Simulation summary

Q: What does r2SCAN give for Sc2HfTiN4 (P2/m) (remark: metallic, and in good metals electrons carry most of the heat)?
A: The B/G is 1.31, the longitudinal speed of sound is 8.38 km s⁻¹, the S-wave velocity V_S is 5.15 km s⁻¹, the average sound speed v_avg is 5.68 km s⁻¹, the Debye temperature is 763 K and the minimum lattice thermal conductivity κ_min is 2.1 W/mK.

Q: What does r2SCAN give for tetragonal SrMoMnP2 (I-4m2) (remark: metallic, and in good metals electrons carry most of the heat)?
A: The B/G is 2.05, the longitudinal speed of sound is 4.97 km s⁻¹, the S-wave velocity V_S is 2.70 km s⁻¹, the average sound speed v_avg is 3.02 km s⁻¹, the Debye temperature is 335 K and the minimum lattice thermal conductivity κ_min is 0.80 W/mK.

Q: What does r2SCAN give for orthorhombic Zr3BBi (Cmcm) (remark: metallic, and in good metals electrons carry most of the heat)?
A: The B/G is 1.62, the longitudinal speed of sound is 5.16 km s⁻¹, the S-wave velocity V_S is 3.00 km s⁻¹, the average sound speed v_avg is 3.33 km s⁻¹, the Debye temperature is 364 K and the minimum lattice thermal conductivity κ_min is 0.84 W/mK.

Task: estimate the r2SCAN result for orthorhombic La3Pd2Sn3 (Cmcm) (remark: metallic, and in good metals electrons carry most of the heat).
Answer: B/G 1.99, longitudinal speed of sound 3.93 km s⁻¹, S-wave velocity V_S 2.16 km s⁻¹, average sound speed v_avg 2.41 km s⁻¹, Debye temperature 240 K and minimum lattice thermal conductivity κ_min 0.51 W/mK

Q: What does r2SCAN+rVV10 give for triclinic C12H10BiI3N2 (P-1)?
A: The B/G is 2.04, the longitudinal speed of sound is 2.98 km s⁻¹, the S-wave velocity V_S is 1.62 km s⁻¹, the average sound speed v_avg is 1.81 km s⁻¹, the Debye temperature is 219 K and the minimum lattice thermal conductivity κ_min is 0.57 W/mK.

Q: What does r2SCAN give for orthorhombic Zr2P (Pnma) (remark: metallic, and in good metals electrons carry most of the heat)?
A: The B/G is 2.05, the longitudinal speed of sound is 5.79 km s⁻¹, the S-wave velocity V_S is 3.14 km s⁻¹, the average sound speed v_avg is 3.51 km s⁻¹, the Debye temperature is 393 K and the minimum lattice thermal conductivity κ_min is 0.95 W/mK.

Task: estimate the r2SCAN result for hexagonal YCu2Sn (P6_3/mmc) (remark: metallic, and in good metals electrons carry most of the heat).
Answer: B/G 2.22, longitudinal speed of sound 4.49 km s⁻¹, S-wave velocity V_S 2.38 km s⁻¹, average sound speed v_avg 2.66 km s⁻¹, Debye temperature 299 K and minimum lattice thermal conductivity κ_min 0.73 W/mK

Task: estimate the r2SCAN result for tetragonal ordered AuIn1.5Ga0.5 (P-4m2) (remark: metallic, and in good metals electrons carry most of the heat).
Answer: B/G 3.49, longitudinal speed of sound 3.17 km s⁻¹, S-wave velocity V_S 1.44 km s⁻¹, average sound speed v_avg 1.63 km s⁻¹, Debye temperature 171 K and minimum lattice thermal conductivity κ_min 0.42 W/mK